LaLuO3 in R-3c by WC → hole effective mass (harmonic mean over directions) 0.902 m_e
FeRh2S4 in P-1, +2% strain along [001], no Poisson relaxation by PBEsol → calculated band gap 0.00 eV
MgHgPt3Si in R3m by PET-OMAD-S (machine-learned potential) → ΔEf -0.58 eV atom⁻¹
BaLaNiSbO6 in Cm by CHGNet 0.3.0 (machine-learned potential) → minimum optical phonon frequency ω_min at the Γ point (imaginary modes negative) 62.93 cm-1